* Rh<sub>2</sub>SbTe<sub>6</sub> [P-31m]: r2SCAN+rVV10 formation enthalpy -0.32 eV per atom